DFT results

formula; space group; system; theory; remark; result
cubic Ta₆PdPt; Pm3̄; uniaxial [111] strain of +1.6%; PBEsol+DMFT; -; "largest lasting moment of a d shell in the paramagnet 0.017 μB; largest instantaneous moment of a d shell 0.887 μB; mass enhancement of the quasiparticles 1.004"
tetragonal Sr₄PbO₅; I4; -; WC; doubtful: it includes the strain energy of another functional's geometry; formation energy -2.62 eV per atom